DFT results

C1 Ge3 (space group R-3m) by DFT-r2SCAN => atomic volume 17.3 Å^3/atom
CaSF (space group C2/m) by HSEsol+SOC => electron effective mass m* 1.21 m₀